cyclo[CH2CH2CH2CH2CH2] adsorbed on Al/Cu-terminated θ-CuAl2(101) by optB88-vdW//rev-vdW-DF2 (remark: the same calculation in rev-vdW-DF2 missed its lab check on binding energies) -> adsorption free energy in the harmonic approximation at 200 °C and 10 Pa 0.66 eV, adsorption free energy in the harmonic approximation at 300 °C and 10 Pa 0.89 eV, adsorption free energy in the harmonic approximation at 400 °C and 10 Pa 1.11 eV
PH3 adsorbed on Al-terminated NiAl(100) by r²SCAN+rVV10//rev-vdW-DF2 (remark: the same calculation in rev-vdW-DF2 missed its lab check on binding energies) -> adsorption free energy in the harmonic approximation at 200 °C and 10 Pa 0.15 eV, adsorption free energy in the harmonic approximation at 300 °C and 10 Pa 0.37 eV, adsorption free energy in the harmonic approximation at 400 °C and 10 Pa 0.59 eV
Al(C2H5)2(dmap) adsorbed on Al-terminated Ni2Al3(10-11), dmap: 1-dimethylamino-2-propoxide by r²SCAN+rVV10//rev-vdW-DF2 (remark: the same calculation in rev-vdW-DF2 missed its lab check on binding energies) -> adsorption free energy in the harmonic approximation at 200 °C and 10 Pa -0.61 eV, adsorption free energy in the harmonic approximation at 300 °C and 10 Pa -0.32 eV, adsorption free energy in the harmonic approximation at 400 °C and 10 Pa -0.03 eV